Calculated properties

1. an O vacancy near the interface of amorphous SiO2 on amorphous InGaZnO4, 0.8 Å into the amorphous InGaZnO4 from interface 1, at a site bonded to 1 Ga + 1 In + 1 Si: TASK (remark: one site in one model; a metastable level in HSE06; the glass itself may hold the carrier; the same calculation in HSE06 missed its lab check) (+1/0) charge transition level above the a-InGaZnO4 VBM 1.60 eV
2. N_O-F complex near the a-Al2O3/a-InGaZnO4 interface, 0.2 angstroms inside the InGaZnO4 (amorphous) from interface 1: HISS (remark: one site in one model; the glass itself may hold the carrier; includes a wider rearrangement of the stack; the same calculation in HSE06 missed its lab check) (+1/-2) charge transition level above the a-InGaZnO4 VBM 3.33 eV
3. O vacancy with added S near the amorphous HfO2/amorphous InGaZnO4 interface, 0.8 angstroms inside the InGaZnO4 (amorphous) from interface 1: HISS (remark: one site in one model; the glass itself may hold the carrier; includes a wider rearrangement of the stack; the same calculation in HSE06 missed its lab check) (+2/0) charge transition level above the a-InGaZnO4 VBM 3.23 eV